Simulation summary

Compound; Space group; Case; Method; Remark; Result
Fe2YLaCGe2; Cm, No. 8; (0 1 0) surface, slab thickness = 8.0 Å; DFT (r2SCAN); doubtful; surface energy γ 1.56 J/m2
stannite SnFeCu2S4; -; (1 0 0) surface, slab thickness = 10.8 Å; HSE03; not the ground state; net magnetic moment μ 0.50 μB per atom
Al3Ni2Ru; P4/mmm, No. 123; (1 0 1) surface, slab thickness = 11.2 Å; DFT-PBEsol; -; calculated band gap E_g 0.00 eV
SnNbY; P4/nmm, No. 129; (1 0 0) surface, slab thickness = 8.3 Å; r2SCAN+rVV10; -; surface energy γ 1.70 J/m2
CoCuSn2; P-6m2; neutral Co vacancy, 32-atom cell; DFT (r2SCAN); -; DOS within ~0.4 eV of E_F 0.632 states/eV per atom
AlMnSi; I4mm, No. 107; (1 1 0) surface, slab thickness = 4.2 Å; vdW-DF-C09; -; electron work function 4.29 eV
Pt2Sc2Ba; I4/mmm, No. 139; Mg_Sc center, 1-in-10 replacement; DFT (r2SCAN); -; "a 4.509 angstrom; lattice parameter c 11.95 angstrom; mean dopant-site bond length (CN = 4) 2.801 angstrom; change in average atomic volume -0.457 %"
Pb4Mg3Se7; C2/m, No. 12; (1 1 0) surface, slab thickness = 8.0 Å; r2SCAN+rVV10+SOC; doubtful: it includes the strain energy of another functional's geometry; surface energy γ 0.45 J/m2
Ni4PdCo2; R-3m, No. 166; -; EAM (force field); -; "single-crystal elastic constant C44 60.74 GPa; Poisson's ratio (Hill) 0.326; longitudinal sound velocity v_l (polycrystalline) 5.333 km/s; transverse acoustic velocity v_T in polycrystalline form 2.708 km/s; Debye temperature derived from elastic moduli 398.4 K"
TiV6Mn2; C2/m; -; MACE-MPA-0 (machine-learned potential); -; lowest q = 0 optical phonon frequency ν_opt (minus sign if imaginary) 92.43 cm⁻¹
In5GaP6; C2; neutral In-on-P antisite (site 1 of 3), 36-atom cell; hybrid DFT (HSE06); -; "calculated widest gap in the density of states around E_F 0.488 eV; calculated energy gap between occupied and unoccupied states 0.274 eV"
Al2In; P-3m1, No. 164; -; DFT (r2SCAN); -; ΔH_f 0.19 eV/atom